{"formula": "NbAl2Mn3 intermetallic", "sg": "P4/mmm", "xc": "hybrid DFT (HSE06)", "atomic volume [Å^3/atom]": 16.0}
{"formula": "strontium scandium copper telluride (SrScCuTe3)", "sg": "Cmcm", "xc": "DFT (LDA)", "remark": "doubtful: the gap is so narrow that the bands may be crossed or inverted", "calculated band-gap energy [eV]": 0.02}
{"formula": "ZrV3N4", "sg": "I4/mmm", "xc": "PET-MAD-S 1.6 (machine-learned potential)", "formation energy per atom [eV/atom]": -1.28}
{"formula": "lanthanum yttrium sulfide (La3YS8)", "sg": "P1", "xc": "LDA (VWN)", "calculated band-gap energy [eV]": 1.57}
{"formula": "L12 CrPt3", "sg": "Pm-3m", "case": "-1.5% biaxial strain in the (001) plane", "xc": "BEEF-vdW", "remark": "without LO-TO splitting", "highest optical phonon frequency at Γ [1/cm]": 200}
{"formula": "BaBiAs", "sg": "P21/m", "xc": "DFT-PBEsol", "atomic volume [Å^3/atom]": 32.4}
{"formula": "α-Zr", "sg": "P63/mmc", "case": "+3% shear strain between [11-20] and [0001]", "xc": "DFT-PBEsol", "λ_ep": 0.694, "electron mean free path at 300 K [nm]": 3.040, "lab value": "unstrained Zr (P63/mmc): electron–phonon coupling constant 0.41 (empirical value)"}
{"formula": "Ga2Se2Te", "sg": "R-3m", "case": "on the lattice of Sb2Se2Te", "xc": "hybrid DFT (HSE06)", "calculated band-gap energy [eV]": 0.00}
{"formula": "NbCuZn", "sg": "Cmcm", "case": "on the lattice of NbIrZn", "xc": "hybrid DFT (HSE06)", "density of states N(E) averaged over approximately E_F ± 0.2 eV [states/eV per atom]": 0.575}
{"formula": "potassium thallium indium fluoride (KTl2InF4)", "sg": "Pm", "xc": "DFT-PBEsol", "a-axis length [Å]": 5.607, "lattice parameter b [Å]": 5.001, "crystal density [g/cm³]": 6.475, "⟨d_NN⟩ [Å]": 2.386, "∠(a, c) of the conventional cell [degrees]": 94.80}
{"formula": "Ti3WCN3", "sg": "P4/mmm", "xc": "DFT (r2SCAN)", "crystal density [g/cm³]": 8.139, "⟨d_NN⟩ [Å]": 2.134, "a-axis length [Å]": 4.270, "c [Å]": 4.268, "⟨d_NN⟩ (W site, 6-fold coordination) [Å]": 2.135}
{"formula": "PdCu2", "sg": "C2/m", "case": "at 2 GPa", "xc": "DFT (r2SCAN)", "a-axis length [Å]": 7.995, "lattice parameter b [Å]": 3.774, "c [Å]": 5.174, "crystal density [g/cm³]": 10.30, "⟨d_NN⟩ [Å]": 2.550, "minimum first-shell distance around Pd [Å]": 2.542}
{"formula": "GeSi2", "sg": "Imma", "case": "at 6 GPa", "xc": "TASK", "calculated smallest direct gap [eV]": 1.414}
{"formula": "Sr2AuO2I", "sg": "R-3m", "xc": "hybrid DFT (HSE06)", "calculated smallest direct gap [eV]": 3.748}
{"formula": "MgZnGeS4", "sg": "I-4", "case": "+2.4% uniaxial strain along [110], other dimensions held", "xc": "DD-r²SCANH", "calculated band-gap energy [eV]": 4.04}
{"formula": "Cu2Ga3 intermetallic", "sg": "P-3m1", "case": "+1.5% uniaxial strain along [0001]", "xc": "DFT (r2SCAN)", "remark": "without LO-TO splitting", "highest optical phonon frequency at Γ [1/cm]": 215}
{"formula": "rubidium potassium palladium bromide (RbKPdBr4)", "sg": "Pmmm", "case": "+2.25% shear strain between [001] and [100]", "xc": "WC", "calculated smallest direct gap [eV]": 1.217}
{"formula": "scandium hafnium nitride (ScHf4N4)", "sg": "I4/m", "xc": "optB88-vdW", "formation energy per atom [eV/atom]": -1.82}
{"formula": "B2NP", "sg": "P-4m2", "xc": "DFT (r2SCAN)", "formation energy per atom [eV/atom]": -0.36}
{"formula": "scandium germanide (ScGe)", "sg": "Cmcm", "xc": "hybrid DFT (HSE06)", "density of states N(E) averaged over approximately E_F ± 0.2 eV [states/eV per atom]": 0.386, "average Fermi velocity [10⁵ m/s]": 5.914}
{"formula": "Ti2CO", "sg": "P-3m1", "case": "on the lattice of Ti2CN", "xc": "DFT (r2SCAN)", "⟨d_NN⟩ [Å]": 2.096, "⟨d_NN⟩ (O site, 6-fold coordination) [Å]": 2.158}
{"formula": "C4N6", "sg": "Cmce", "case": "at 6 GPa", "xc": "r²SCAN+D3(BJ)", "remark": "without LO-TO splitting", "highest optical phonon frequency at Γ [1/cm]": 2378}
{"formula": "RbHS", "sg": "Cmc21", "case": "at 3 GPa", "xc": "DFT (LDA)", "atomic volume [Å^3/atom]": 20.1}
{"formula": "silver indium ruthenium hydride (AgInRuH6)", "sg": "P312", "xc": "DFT-PBEsol", "remark": "doubtful: the cell is unstable against strain in DFT", "C11 [GPa]": 153.1, "C12 [GPa]": 90.36, "C13 [GPa]": 29.45, "C33 [GPa]": 88.30, "C44 [GPa]": -5.86}